Simulation summary

Compound & Space group & Theory & Spontaneous polarization [μC/cm²] \\
\hline
CsNbWO$_6$ & Ima2, No. 46 & r2SCAN, at 0 K, by one route & 37.9 \\
stannite CuZn$_2$GaS$_4$ & - & r2SCAN, at 0 K, by one route & 0 \\
KNbWO6 & Ima2 & r2SCAN, at 0 K, by one route & 52.1 \\
stannite-type Cu$_2$ZnSiTe$_4$ & - & r2SCAN+rVV10, at 0 K, by one route & 0 \\
MgZn4Se5 & P3m1 & r2SCAN+rVV10, at 0 K, by one route & 57.4 \\